Calculated properties

compound & space group & theory & G_VRH [GPa] & Young's modulus (Voigt–Reuss–Hill average) [GPa] & C11 [GPa] & C12 [GPa] & C13 [GPa] & C33 [GPa] \\
\hline
Fe-Co-Ni compound FeCo2Ni & #119 & SevenNet-0 (machine-learned potential) & 45.78 & 124.8 & 184.9 & 134.2 & 134.6 & 188.8 \\